DFT results

Sr2PdAg [P4/mmm], (110) surface, 7.9 Å film by PBEsol (remark: doubtful) -> density of electronic states g(E) within roughly 0.2 eV on either side of the Fermi level 0.521 states/eV per atom
ZnRh, (110)-oriented film, about 10 Å thick, with Ag for the outermost Rh by LDA -> density of electronic states g(E) within roughly 0.2 eV on either side of the Fermi level 0.422 states/eV per atom
AgIrMoW [Pmm2, orthorhombic] by r2SCAN+SOC -> density of electronic states g(E) within roughly 0.2 eV on either side of the Fermi level 0.740 states/eV per atom
VTi3, (110)-oriented film, about 11 Å thick, with Ta for the outermost Ti by PBEsol -> density of electronic states g(E) within roughly 0.2 eV on either side of the Fermi level 1.666 states/eV per atom
BiMgCa [I4/mmm, tetragonal] by r2SCAN+SOC -> density of electronic states g(E) within roughly 0.2 eV on either side of the Fermi level 0.207 states/eV per atom
Ba2IrO4 [I4/mmm], (001) surface, 19.8 Å film by r2SCAN+rVV10 -> density of electronic states g(E) within roughly 0.2 eV on either side of the Fermi level 0.520 states/eV per atom
InZn2La [Pmma, orthorhombic], (0 0 1) slab, 7.7 Å film by r2SCAN (remark: doubtful) -> density of electronic states g(E) within roughly 0.2 eV on either side of the Fermi level 0.685 states/eV per atom
Ag4Ti [I4/m, tetragonal], (1 0 0) slab, 16.1 Å film by rev-vdW-DF2 -> density of electronic states g(E) within roughly 0.2 eV on either side of the Fermi level 0.732 states/eV per atom
Ga2ZnPd2Y [P-3m1, trigonal] by r2SCAN -> density of electronic states g(E) within roughly 0.2 eV on either side of the Fermi level 0.410 states/eV per atom
AgCu [R-3m], (11-20) surface, 4.1 Å film by vdW-DF-cx -> density of electronic states g(E) within roughly 0.2 eV on either side of the Fermi level 0.280 states/eV per atom
RuY6Sb2 [P-62m, hexagonal] by r2SCAN+SOC -> density of electronic states g(E) within roughly 0.2 eV on either side of the Fermi level 0.988 states/eV per atom
Al2FeSc [P4/mmm, tetragonal], (1 1 0) slab, 8.3 Å film by LDA -> density of electronic states g(E) within roughly 0.2 eV on either side of the Fermi level 1.166 states/eV per atom, spin polarization near the Fermi level -28.16 %, highest spin moment of any atom 1.874 μB